Compound	Space group	System	Functional	Result
Cr1 Pt1 Sb2	-	slab cut parallel to the (10-10) plane, thickness ~7 Å, Bi replacing the outermost Sb atoms	PBEsol	mean nearest-neighbor separation 2.699 angstrom; vertical distance between the top and bottom atoms 6.109 angstrom; substituent–host NN distance in the slab 2.784 angstrom
L12 TaCo3	-	(111) slab, t_film = 4.1 Å	PBEsol	mean nearest-neighbor separation 2.420 angstrom; height difference between the highest and lowest nuclei in the film 1.954 angstrom; shortest interatomic contact 2.420 angstrom
Hf1 O4 Si1	#119	(100) slab, t_film = 5.6 Å	PBE	mean nearest-neighbor separation 1.773 angstrom; height difference between the highest and lowest nuclei in the film 4.675 angstrom; shortest interatomic contact 1.629 angstrom
Ni1 Pd1 Si2	#26	(010) slab, t_film = 5.9 Å	PBE	mean nearest-neighbor separation 2.352 angstrom; height difference between the highest and lowest nuclei in the film 4.796 angstrom; shortest interatomic contact 2.319 angstrom
Mo1 S10 W4	#8	freestanding sheet, 1 layer thick	PBE+D3(BJ)	mean nearest-neighbor separation 2.408 angstrom; vertical distance between the top and bottom atoms 3.153 angstrom; unit-cell parameter a 3.158 angstrom; unit-cell edge length b 27.36 angstrom
Cd1 Hg1 S1 Te1	#156	(11-20) slab, t_film = 8.7 Å	PBEsol	mean nearest-neighbor separation 2.563 angstrom; height difference between the highest and lowest nuclei in the film 7.549 angstrom; shortest interatomic contact 2.464 angstrom
TiO	P-62m	(10-10) surface, 7.1 Å film	LDA	mean nearest-neighbor separation 1.990 angstrom; height difference between the highest and lowest nuclei in the film 5.262 angstrom; shortest interatomic contact 1.961 angstrom
C1 Sc2 Se1	#160	(11-20) slab, t_film = 11.4 Å	PBE	mean nearest-neighbor separation 2.250 angstrom; height difference between the highest and lowest nuclei in the film 9.510 angstrom; shortest interatomic contact 2.047 angstrom
Ge2 Ni1 Ti1	#31	(100) slab, t_film = 5.8 Å	PBEsol	mean nearest-neighbor separation 2.478 angstrom; height difference between the highest and lowest nuclei in the film 4.318 angstrom; shortest interatomic contact 2.349 angstrom
N5 Sc3 Y2	#12	(100) slab, t_film = 19.0 Å	PBEsol	mean nearest-neighbor separation 2.200 angstrom; height difference between the highest and lowest nuclei in the film 17.66 angstrom; shortest interatomic contact 1.989 angstrom
Mg1 S2 Se1 Zn2	#156	(11-20) slab, t_film = 5.9 Å	PBE	mean nearest-neighbor separation 2.349 angstrom; height difference between the highest and lowest nuclei in the film 4.580 angstrom; shortest interatomic contact 2.274 angstrom
Nb1 Re1 Si4	#12	(100) slab, t_film = 15.9 Å	PBE	mean nearest-neighbor separation 2.549 angstrom; height difference between the highest and lowest nuclei in the film 14.83 angstrom; shortest interatomic contact 2.407 angstrom